Simulation summary

BaF₂ (111), reaction Ba* + 2 F* + SiI4(g) → Ba vacancy + BaFI(g) + SiFI3(g) at a top Ba atom (originally bonded to 7 F), 1.48 nm² cell by r2SCAN+rVV10 (remark: this method missed its lab check on which materials etch) => energy change of the overall reaction per etched atom 4.97 eV
polar Pca2₁ HfO₂ with cation-site fractions of 12.5% Gd and 12.5% Nb, stress-free, one quasi-random Hf24Gd4Nb4O64 cell by r2SCAN (remark: not checked against measurements) => one third of the trace of the optical dielectric tensor 4.88
zinc blende Ga₀.₇₅Sc₀.₂₅N doped with 8.33% Gd on the cation sites, stress-free, one quasi-random Ga32Sc12Gd4N48 cell by HSE06 on r2SCAN+rVV10 geometries (remark: this method missed its lab check; 4f levels left out) => computed E_gap (counting any defect levels) 3.4 eV
the reaction Ni(cyclo[CCHCHCHCH])(Cp)* → Ni(Cp)* + cyclo[CCHCHCHCH]* on Ni/Si-terminated NiSi(111) by rev-vdW-DF2 (remark: the saddle has no imaginary mode on a rigid slab) => length of the breaking Ni-C bond in the transition state 2.81 Å, transition-state net Bader charge of the adsorbate -2.00 e, change in forward activation energy on including zero-point energy -0.01 eV